DFT results

## Cu$_3$S$_2$Se in R3m, No. 160
DFT-HSE06 results
compression modulus: 78 GPa

## C$_6$H$_8$Al$_2$O$_4$ in P$\bar{1}$, No. 2
rVV10 results
remark: doubtful
hole effective mass (harmonic mean over directions): 1.243 m_e

## Mn2FeInN in P4/mmm
SevenNet-l3i5 (machine-learned potential) results
isotropic shear modulus μ (Hill approximation): 66.54 GPa
aggregate Young's modulus Y (VRH): 181.1 GPa
elastic tensor component C$_{11}$: 374.1 GPa
elastic tensor component C$_{12}$: 247.2 GPa
elastic tensor component C$_{13}$: 114.8 GPa
elastic tensor component C$_{33}$: 303.8 GPa

## FeNi$_7$B$_4$ in Cmm2, No. 35, under +3% shear between [001] and [010]
DFT-HSE06 results
theoretical band gap: 0.00 eV

## Hf$_2$V$_6$SiGe$_3$ in C2, No. 5
OFR2 results
remark: doubtful
imaginary part of the refractive index at 589 nm: 3.359

## YTiNbIr$_2$ in I$\bar{4}$m2, No. 119
DFT-PBEsol results
compression modulus: 170 GPa

## Na$_5$H$_4$F in R$\bar{3}$m, No. 166, biaxially strained by +1% in the (0001) plane
DD-r²SCANH results
theoretical band gap: 6.47 eV

## In$_4$BP$_3$As$_2$ in Imm2, No. 44
DFT-r2SCAN results
strong-absorption onset (α = 10 μm⁻¹): 2.020 eV
R at 589 nm: 36.56 %
refractive index at a wavelength of 589 nm: 3.984
imaginary part of the refractive index at 589 nm: 0.529
refractive index at a wavelength of 193 nm: 1.346
imaginary part of the refractive index at 193 nm: 2.513

## Ta$_4$VFe$_5$ in P4/mmm, No. 123
DFT-PBEsol results
theoretical band gap: 0.00 eV

## Ga6AlN2Sb5 in Cm
DFT-PBEsol results
formation energy: 0.01 eV per atom

## Ni$_2$ZnSi$_2$ in C2/m, No. 12
DFT-r2SCAN results
compression modulus: 139 GPa

## D019 Ti$_3$In in P6$_3$/mmc, No. 194, uniaxial [1$\bar{1}$00] strain of +1%
AM05 results
density of electronic states g(E) within roughly 0.2 eV on either side of the Fermi level: 0.996 states/eV per atom

## CaSbNO$_2$ in I4/mcm, No. 140
DFT-r2SCAN results
volumetric mass density: 5.683 g cm⁻³
mean NN distance: 2.096 Å
a: 5.519 Å
cell parameter along the c axis: 7.975 Å
average nearest-neighbor distance at the 6-coordinate Sb site: 2.016 Å

## AuS2Br in C2221
HSE06+D3 results
average volume per atom: 27.0 Å^3/atom

## Pt2Ge3Se5 in R-3m, at 6 GPa
v2-sregTM results
remark: doubtful
density of electronic states g(E) within roughly 0.2 eV on either side of the Fermi level: 0.404 states/eV per atom

## NaPdAu$_3$C$_6$N$_6$ in P312, No. 149, pressurized to 12 GPa
DFT-PBEsol results
remark: doubtful: the average over energy may be far from the value at the Fermi level itself, and can even change the other way
density of electronic states g(E) within roughly 0.4 eV on either side of the Fermi level: 0.332 states/eV per atom